First-principles data

With hybrid DFT (HSE06), we obtain for CuAlGeSiAs4 [I-4] a computed band gap E_g of 1.25 eV.